Computed values

| Crystal | Space group | Case | Theory | Arsenic-75 quadrupolar coupling constant C$_{Q}$ [MHz] | Voronoi atomic spin population ρ [electrons] |
|---|---|---|---|---|---|
| zinc-blende GaAs | F-43m | interstitial N, charge 0, spin 1/2, about C2v symmetry, nucleus: As with 4 Ga at 2.47 to 2.56 Å, 3.88 Å from the atom with the most spin, mean of 2 alike | DD-PBE0 on HSE06 geometries | 9.36 | 0.011 |